Calculated properties

monoclinic hafnium oxide, Ru interstitial defect, charge 0, atom: Hf with 7 O at 2.13 to 2.26 Å and 1 Ru at 2.46 Å, 2.5 Å from the defect
functional: PBEsol ΔSCF on r²SCAN geometries
remark: such values missed their lab check, which had only other elements; the frozen core may make Hf's shifts 10 to 20% too large; less sure, as charge may have moved towards the hole
Hf 4f binding energy shift with respect to the pristine bulk: -0.62 eV

monoclinic HfO2(010) slab contacted on both sides by TiN(001), Hf atom (bonded to 5 O at 1.96 to 2.29 Å, 1 H at 2.07 Å and 1 N at 2.29 Å; bonded to the added H; 2.5 Å into the monoclinic HfO2(010) from the electrode's outer plane) at interstitial H (1.7 Å into the monoclinic HfO2(010) from the electrode's outer plane) in a stack
functional: r²SCAN ΔSCF
remark: atoms' shifts narrowly missed their lab check; one small model of the interface; the stack has a lower, rebuilt form; includes a wider rearrangement of the stack; atoms move off their sites; without the defect, a final state screened by an electron from the metal, up to 1 eV under the poorly screened one; a final state screened by an electron from the metal, up to 1 eV under the poorly screened one; the frozen core made Hf's shifts 21% too large in test molecules
Hf 4f core-level shift relative to the same atom in the defect-free structure: 0.63 eV